{"compound": "La3BiO4S2", "space_group": "P3m1", "method": "r²SCAN+rVV10", "formation energy per atom [eV atom⁻¹]": -2.89}
{"compound": "Hf11Nb5N16", "space_group": "I4mm", "system": "no spin", "method": "DFT-r2SCAN", "formation energy per atom [eV atom⁻¹]": -1.70}